When interstitial O near the interface of monoclinic HfO2(001) on amorphous SiO2 (0.1 Å into the amorphous SiO2 from interface 2, bonded to 2 Si at charge 0, bonded to 2 Si at charge -2) is calculated with HISS (remark: one site in one model; includes a wider rearrangement of the stack; the defect moves or rebonds away from this site; its depth differs with its charge; the same calculation in HSE06 missed its lab check), the height of the 0/-2 charge-state transition level above the valence band maximum of monoclinic HfO₂ is 1.75 eV.